DFT results

formula, case, functional, remark, "ΔGr (T = 25 °C, pi = 1 bar for every gas) [eV]", "ΔGr (T = 400 °C, pi = 1 bar for every gas) [eV]", "ΔGr (T = 900 °C, pi = 1 bar for every gas) [eV]"
borosilicate glass with an atomic ratio B:Si = 4:15 (modeled as Si30B8O72), "reaction B-O + HF → B-F + H-O of one molecule with one B-O bond, at a representative 1.36 Å B–O bond, attacked B coordinated by 3 O, leaving O by 1 B and 1 Si, B–O–Si angle 125°", r2SCAN+rVV10, this method missed its lab check on reaction energies; the glass is a bond-switching model; the attacked bond doesn't fully break, 0.05, 0.63, 1.38
Si36F8O68 model of FSG (SiOF) containing 7 atom % F, "reaction Si-O + H2O → Si-OH + H-O of one molecule with one Si-O bond, at one Si–O–Si bridge of 123° chosen for a low-energy transition state and product, scissile bond 1.63 Å, 4 O around the attacked Si, 2 Si around the leaving O", r2SCAN+rVV10, this method missed its lab check on reaction energies; the glass is a bond-switching model, 0.10, 0.71, 1.49
AlN in the amorphous state, "reaction Al-N + HCl → Al-Cl + H-N of one molecule with one Al-N bond, a single bond of length 1.85 Å selected for low TS energy, target Al bound to 4 N, departing N bound to 4 Al at 88°, 92° and 113° from the bond", r2SCAN+rVV10, this method missed its lab check on reaction energies; a learned potential made the glass; other bonds change too; the search is unsure in glasses with a metal; the molecule falls apart with no barrier; the attacked bond doesn't fully break, 0.06, 0.68, 1.48
organosilica glass (SiCOH) with Si:CH3 = 3:2 (model composition Si27C18O45H54), "reaction Si-O + HBr → Si-Br + H-O of one molecule with one Si-O bond, one bond chosen for a low TS, 1.65 Å long, coordination 3 O + 1 C at the attacked Si and 2 Si at the leaving O, angle at that O 127°", r2SCAN+rVV10, this method missed its lab check on reaction energies; the glass is a bond-switching model, 0.64, 1.19, 1.87